| formula | case | functional | remark | result |
|---|---|---|---|---|
| bare Cu(111) | reaction [C4H9O3P]H* + RuO4 → [C4H9O3P]ORuO2(OH)* at a full inhibitor layer of butylphosphonic acid (bound by BuPO3H2 → PC4H10O3* + ½ H2; 5.4 per nm²), 1.48 nm² cell | r²SCAN+rVV10 | - | Bader charge of the reacting C atom at the transition state -0.07 e; Bader charge of the reacting H atom at the transition state 0.41 e |
| OH-covered 4H-SiC(0001) (one OH on each outermost Si) | etch step (*C)3Si(OH) + H2O(g) → (*C)2Si(OH)2 + *CH (H2O breaking the Si-C back bond), 0.98 nm² cell | r²SCAN+rVV10 | on the hexagonally stacked one of this polytype's two terraces; the saddle covers only a later part of the step; charges from the smooth valence density | Bader charge of the reacting C atom at the transition state -2.61 e; Bader charge of the reacting Si atom at the transition state 2.92 e; Bader charge of the reacting O atom at the transition state -1.42 e; Bader charge of the reacting H atom at the transition state 0.54 e |
| clean TiN (100) facet | reaction AlMe3 → C3H8Al* + H* (by C-H scission, on the surface's metal atoms; AlMe3 = trimethylaluminium), 1.16 nm² cell | r²SCAN+rVV10 | - | Bader charge of the reacting C atom at the transition state -1.05 e; Bader charge of the reacting H atom at the transition state -0.27 e |
| W(110) (clean surface) | reaction HfCp(OMe)3 → C8H13HfO3* + H* (by C-H scission; HfCp(OMe)3 = (cyclopentadienyl)trimethoxohafnium) at a full inhibitor layer of butanethiol (bound by BuSH → C4H9* + S* + ½ H2; 2.7 per nm²), less one molecule per cell,, 1.48 nm² cell | r²SCAN+rVV10 | - | Bader charge of the reacting C atom at the transition state -0.35 e; Bader charge of the reacting H atom at the transition state -0.04 e |